DFT results

crystal; case; functional; remark; result
bare Cu(100) surface; ordered monolayer of the thiol C11H24OS (R-SH → RS* + ½ H2, R = 11-hydroxyundecyl), coverage 5.26 molecules nm⁻², 2 per surface cell; optB88-vdW on rev-vdW-DF2 geometries; "not checked against measurements; without the metal adatoms that real thiolates bind"; reaction energy per molecule (from the uncoated surface and the gas, negative if favourable) -2.73 eV
bare Mo(110) surface; ordered monolayer of the amine C8H19N (R-NH2 → RNH2*, R = octyl), coverage 3.58 molecules nm⁻², 1 per surface cell; BEEF-vdW on rev-vdW-DF2 geometries; not checked against measurements; "reaction energy per molecule (from the uncoated surface and the gas, negative if favourable) -1.26 eV; work function of the uncoated surface 4.79 eV"
clean monoclinic HfO2(-111); ordered monolayer of the phosphonic acid C10H6F17O3P (R-PO(OH)2 → RPO3H* + H*, R = 1H,1H,2H,2H-perfluorodecyl, H* on a surface anion), coverage 2.29 molecules nm⁻², 1 per surface cell; BEEF-vdW on rev-vdW-DF2 geometries; "not checked against measurements; protons moved, so the layer isn't quite the equation's product"; reaction energy per molecule (from the uncoated surface and the gas, negative if favourable) -3.81 eV